Task: estimate the r2SCAN result for an O atom (bonded to 2 In, 1 Ga and 1 Zn; 3.70 Å from the defect) at interstitial H (charge -1; as H on metal; nearest metals Ga at 1.6 Å, Zn at 2.0 Å, Ga at 2.8 Å, In at 3.0 Å and Ga at 3.3 Å) in InGaZnO$_{4}$ with an amorphous structure (remark: such values missed their lab check; a learned potential made the glass; usually not the lowest form at this charge; includes a lasting rearrangement of the glass).
Answer: quadrupole coupling C_Q of ¹⁷O 2.29 MHz and field-gradient asymmetry η 0.77